Compound	Symmetry	Case	Functional	Remark	Result
a-InZnO (In:Zn = 5:1)	-	In atom (bonded to 5 O; 3.94 Å from the defect) at an O vacancy (charge +2; the missing O was bonded to 4 In; nearest metals In at 2.1 Å, In at 2.4 Å, In at 2.6 Å, In at 3.1 Å and In at 3.1 Å)	r2SCAN meta-GGA	such values missed their lab check, which had only other elements; a learned potential made the glass	quadrupole coupling C_Q of ¹¹⁵In -197 MHz; field-gradient asymmetry η 0.55
α-Al₂O₃	R3̄c, #167	C_{O}, spin state with total moment 0 μB for defect charge +4 and 1 μB for defect charge +3	DD-r²SCAN	it has rearranged away from the named sites; the same atoms are lower as another defect; an unsure charge correction	mass-weighted displacement ΔQ between the charge states (+4/+3) 1.96 amu^½ Å; largest displacement of an atom between the charge states (+4/+3) 0.28 Å
bare tetragonal SrTiO3(001), TiO2-ended	-	ordered monolayer of the thiol C4H10S (R-SH → RS* + H*, R = butyl, H* on a surface anion), 4.95 molecules per nm², 3 per cell	rev-vdW-DF2	protons moved, so the layer isn't quite the equation's product	number of gauche bonds in the tails 0 per cell; mean number of bonds to the surface 1 per molecule; mean bond length from the molecule's S to the surface's Ti 2.46 Å
InP	F4̄3m, #216	In-site Ga in the core of the 90° In-core Shockley partial, Burgers vector 1/6⟨112⟩, line along ⟨110⟩, glide plane (111), core structure: glide set, with the double-period reconstruction, one defect per 16.7 Å of line	r2SCAN meta-GGA	this method missed its lab check in Si	binding energy to the dislocation (positive if they attract, charge 0) 0.17 eV
surface step Al(C₂H₅)₃(ads) → Al(C₂H₅)₂(ads) + C₂H₅(ads) on Al/Ni-terminated NiAl(110) with a preadsorbed C₂H₅ coverage of 3.2 nm⁻²	-	0.94 nm² of surface per periodic cell	harmonic transition-state theory on r²SCAN+rVV10//rev-vdW-DF2	the same calculation in rev-vdW-DF2 missed its lab check on clean surfaces' barriers; the saddle has no imaginary mode on a rigid slab; any barrier to entering the layer is left out; may be too fast, as any rise to the separated fragments isn't counted	log10 of the reaction probability per collision from the gas (300 °C, if the layer doesn't block it) 0.0
monoclinic O₂Zr	P2₁/c, #14	nearest-neighbor Hf_{Zr}–Ti_{Zr} pair, charge -2, spin 1, about C1 symmetry, nucleus: Ti with 7 O at 2.15 to 2.34 Å, part of the defect and with the most spin	r²SCAN on HSE06 geometries	-	net spin on the atom (in its Voronoi cell) 1.462 electrons
reconstructed clean β-Si₃N₄(0001) surface after adsorption of 2.7 HF molecules per nm²	-	removal of one surface atom as NH3(g), simulation cell with a 1.50 nm² cross-section parallel to the surface	r²SCAN+rVV10	not checked against measurements; a rebuilt layer, which a real surface needn't reach; an upper bound	removal energy (at the easiest site found, with any ligands taken from the surface) 9.84 eV
HfO₄Si	I4₁/amd, #141	nearest-neighbor P_{Si}–P_{Si} pair, charge -1, spin 1/2, about C1 symmetry, nucleus: Si with 4 O at 1.61 to 1.63 Å, 5.48 Å from the atom with the most spin	HSE06 hybrid DFT	this charge is never the stable one	net spin on the atom (in its Voronoi cell) 0.001 electrons
AlN(101̄0) slab with a single H adsorbed on every top-layer N and a single OH on every top-layer Al	-	band of the antisymmetric C-H stretch of CH3 bonded to N (the lower in wavenumber of 2 such; 5 modes per cell) at the reacting site after the step O-H* + Hf(NMe2)4 → O-Hf(NMe2)3* + HNMe2, cell covering 0.9 square nanometres	rev-vdW-DF2	not checked against measurements; the product may have lower forms	infrared intensity (per cell, field normal to the surface) 87 km/mol
otherwise bare Si(001)-2×1	-	band of the bend of SiH bonded to Ge and two Si (2 modes per cell) at the reacting site after the step SiH2* → SiH* + H* (bridging neighbouring atoms of two dimers in one row (Ge and Ge)), cell covering 2.4 square nanometres	r²SCAN+rVV10	the product may have lower forms	harmonic wavenumber (intensity-weighted mean) 623 cm-1; harmonic wavenumber with D in place of H 465 cm-1
a-InZnO (In:Zn = 1:1)	-	metal atom (of those within 4 Å) whose 1s level changes most at an O vacancy (charge +2)	LAK on r²SCAN geometries	such values missed their lab check, which had only other elements; a learned potential made the glass; some sites aren't minima in HSE06; some sites include a lasting rearrangement of the glass	size of the quadrupole coupling C_Q of ¹¹⁵In (mean over 15 sites where that is In) 268 MHz; size of the quadrupole coupling C_Q of ¹¹⁵In (lowest of 15 sites where that is In) 170 MHz; size of the quadrupole coupling C_Q of ¹¹⁵In (highest of 15 sites where that is In) 393 MHz; scatter (1σ) of the size of the quadrupole coupling C_Q of ¹¹⁵In (over 15 sites where that is In) 71 MHz; size of the quadrupole coupling C_Q of ¹¹⁵In (mean over the 5 sites where it's bonded to 4 O) 292 MHz; size of the quadrupole coupling C_Q of ¹¹⁵In (mean over the 8 sites where it's bonded to 5 O) 251 MHz
wurtzite GaN	P63mc	Mn on Ga's site next to interstitial H, charge 0, spin 5/2, about C3v symmetry, nucleus: Mn with 1 H at 1.90 Å and 4 N at 2.00 to 2.46 Å, part of the defect and with the most spin	r²SCAN on HSE06 geometries	not checked against measurements	quadrupole coupling eQVzz/h of ⁵⁵Mn 125 MHz
OH-terminated anatase TiO₂(001) with 4.7 terminal OH groups per nm²	-	reaction OH* + NH3 → NH2* + H2O (surface group's replacement), cell cross-section 1.28 nm² parallel to the surface	ωB97M-V//r²SCAN+rVV10	not checked against measurements	adsorption energy before reaction (negative if bound) -0.84 eV; reaction energy (from the separated reactants to the separated products) 0.74 eV; reaction energy (from the separated reactants to the adsorbed products, before desorption) 0.13 eV; desorption energy of the gaseous product 0.61 eV
aluminum at the coincidence-lattice interface of iridium (111) with the nitrogen-terminated (0001) face of WC-type TaN	-	Γ = 1/1.02 atoms/nm², 16:13 interface supercell, twisted by 13.9°, TaN lattice strained 2.7% and 2.7%	DFT (PBEsol)	the same calculation in r2SCAN missed its lab check; an idealized interface, with no sites tried inside the TaN; the fracture surfaces are metastable	Rice-Wang change in the work of separation per solute atom (negative if embrittling) (solute on the TaN fracture surface) 0.60 eV
adsorbate-free Rh(111) surface	-	ordered monolayer of the phosphonic acid C4H11O3P (R-PO(OH)2 → RPO3H* + ½ H2, R = butyl), 3.22 molecules per square nanometre, with 1 in the computational cell	rev-vdW-DF2	not checked against measurements	reaction energy per molecule (from the uncoated surface and the gas, negative if favourable) -1.77 eV; reaction energy per area (from the uncoated surface and the gas, negative if favourable) -5.7 eV/nm²; work function of the uncoated surface 5.46 eV
monoclinic HfO₂	-	nearest-neighbor C_{O}–Nb_{Hf} pair, charge 0, spin 1/2, on the O site with 4 Hf at a mean 2.20 Å, about C1 symmetry, nucleus: Nb with 6 O at 1.95 to 2.30 Å and 1 C at 2.00 Å, part of the defect, 2.0 Å from the atom with the most spin	DD-PBE0 on HSE06 geometries	transition-metal guests' couplings missed their lab check; this charge is never the stable one	isotropic ⁹³Nb hyperfine coupling a -35.3 MHz; axial ⁹³Nb hyperfine coupling b (A∥ = a + 2b) 5.81 MHz
gaseous SbH2(NHtBu)	-	name: (tert-butylamido)dihydridoantimony	ωB97M-V without VV10//ωB97X-D3(BJ)	-	dipole moment 0.78 D
single quintuple layer of Al₂S₂Se in the α-In₂Se₃ type with S-Al-Se-Al-S atomic sheets from the bottom	-	uniform polarization switching, lattice not relaxed along the path	DFT-LDA	not checked against measurements	switching barrier 37.16 meV per 5-atom cell
amorphous In-Ga-Zn oxide (In:Ga:Zn = 3:2:1)	-	Ga atom (bonded to 5 O at 1.90 to 1.99 Å), defect-free, quenched sample 8	r²SCAN with semicore states	such values missed their lab check; a learned potential made the glass	quadrupole coupling C_Q of ⁷¹Ga 23.1 MHz
bare rutile SnO₂(110) after adsorption of 1.6 H per nm²	-	reaction H(g) → H(surface), simulation cell with a 1.29 nm² cross-section parallel to the surface	HSE06//r²SCAN+rVV10	not checked against measurements; electrons probably enter the slab's conduction band, so it's sensitive to the cell and method; sensitive to the slab's thickness	mean reaction energy (from zero up to this coverage) -3.26 eV
Cu	Fm3̄m, #225	Mo randomly substituted for Cu, concentration of 12.0 per 100 lattice sites, magnetic moments initialized parallel	LDA on PBEsol geometries	relaxed without spin	density of states at the Fermi level 0.50 states/(eV atom)
non-crystalline InGaZnO₄	-	O atom (bonded to 2 In and 2 Zn; 3.04 Å from the defect) at an O vacancy holding one H (charge -1; as H on metal; the missing O was bonded to 2 In and 2 Zn; nearest metals Zn at 1.8 Å, Zn at 2.0 Å, In at 2.1 Å, In at 2.6 Å and Zn at 3.8 Å)	HSE06 on r²SCAN geometries	such values missed their lab check; a learned potential made the glass; it may ionize in a larger cell; metals trap two of the electrons, and in HSE06 such forms are almost never as stable as charge +1	quadrupole coupling C_Q of ¹⁷O -3.35 MHz
Al₂Au	Fm3̄m, #225	titanium diffusing by the vacancy mechanism, substituting for Al, as a complex with a vacant Al site	optB86b-vdW on r²SCAN geometries	not checked against measurements; activation energies built on it missed their lab check	migration barrier (in all three dimensions) 1.00 eV; top of the highest hop in which the guest moves (above the lowest guest-vacancy pair) 0.92 eV
adsorbate-free Ag(111) surface	-	ordered monolayer of the phosphonic acid C11H26NO3P (R-PO(OH)2 → RPO3H* + ½ H2, R = 11-aminoundecyl), 3.47 molecules per square nanometre, with 1 in the computational cell	BEEF-vdW on rev-vdW-DF2 geometries	not checked against measurements	reaction energy per molecule (from the uncoated surface and the gas, negative if favourable) -1.48 eV; work function of the uncoated surface 4.68 eV
the reaction Cu(hfac)(cod)* → Cu(CF3C(O)CC(CF3)O)(cod)* + H* on Al-terminated θ-CuAl2(001) precovered with 3.8 CH3 per nm²	-	1.83 nm² cell, cod: 1,5-cyclooctadiene, hfac: hexafluoroacetylacetonate	harmonic transition-state theory on r²SCAN+rVV10//rev-vdW-DF2	the same calculation in rev-vdW-DF2 missed its lab check on clean surfaces' barriers; the surface itself rearranges; the search may have missed a lower arrangement of the layer; may be too fast, as any rise to the separated fragments isn't counted	log10 of the reaction probability per collision from the gas (300 °C, if the layer doesn't block it) 0.0
ZrF adsorbed on silicon-terminated ZrSi₂(021) (lattice axes c < a < b)	-	-	RPBE//rev-vdW-DF2	the same calculation in rev-vdW-DF2 missed its lab check	formation energy (against Zr(s), HF(g) and H2(g)) -2.68 eV
zinc-blende GaAs	F-43m	Mg on Ga's site next to Te on As's site, charge 0, atom: As with 3 Ga at 2.42 to 2.43 Å and 1 Mg at 2.51 Å, 2.5 Å from the defect	HSE06 ΔSCF on r²SCAN geometries	such values missed their lab check; one k-point can split like atoms by about 0.3 eV	core-level As 3d binding-energy shift (relative to the perfect crystal) -0.44 eV
Al₃Ni₂	P3̄m1, #164	cadmium diffusing by the vacancy mechanism, substituting for Al, as a complex with a vacant Al site	r2SCAN meta-GGA	not checked against measurements; an upper bound; activation energies built on it missed their lab check	migration barrier (within the (001) plane) 1.10 eV; upper bound on the migration barrier (in all three dimensions) 1.57 eV; top of the highest hop in which the guest moves (above the lowest guest-vacancy pair) 0.57 eV
Mo-substituted α-Ga₂O₃ (R-3c) ([Mo] = 1.3×10²¹ cm⁻³, 3.12% of Ga sites)	-	periodic neutral impurities, r2SCAN lattice of the undoped host, spin-orbit coupling neglected	HSE06 on r²SCAN geometries	not checked against measurements	mean energy of the majority-spin Mo d level in the conduction band (above the valence band edge) 8.12 eV; bottom of the majority-spin Mo d level in the conduction band (above the valence band edge) 8.03 eV; top of the majority-spin Mo d level in the conduction band (above the valence band edge) 8.20 eV; filling of the majority-spin Mo d level in the conduction band 0.0 %; share on Mo of the majority-spin Mo d level in the conduction band 34 %
Al-precovered Mo(110) (14.3 Al per nm²) with adsorbed MoOCl₃	-	1.12 nm² of surface per periodic cell	r²SCAN+rVV10//rev-vdW-DF2	the same calculation in rev-vdW-DF2 missed its lab check on clean surfaces; it may split as it lands; an adsorbed state may be short-lived	change in adsorption energy from the clean surface (positive if weaker) 1.95 eV
gaseous Zn(NiPr2)	-	name: (diisopropylamido)zinc	G0W0@ωB97X-D3(BJ)//ωB97X-D3(BJ)	not checked against measurements	binding energy of occupied level 13 (counted from the highest, with levels of like energy grouped) 15.0 eV; binding energy of occupied level 14 (counted from the highest, with levels of like energy grouped) 15.6 eV; binding energy of occupied level 15 (counted from the highest, with levels of like energy grouped) 16.0 eV; binding energy of occupied level 16 (counted from the highest, with levels of like energy grouped) 16.6 eV; binding energy of occupied level 17 (counted from the highest, with levels of like energy grouped) 16.7 eV; binding energy of occupied level 18 (counted from the highest, with levels of like energy grouped) 16.8 eV
a-InGaZnO (In:Ga:Zn = 2:1:1) with one O atom replaced by F	-	-	HISS	a learned potential made the glass; not checked against measurements; a lower hop is often missed; one hop doesn't show how mobile it is	standard deviation over sites of the lowest single-hop barrier (charge +1, F moves to another place) 0.70 eV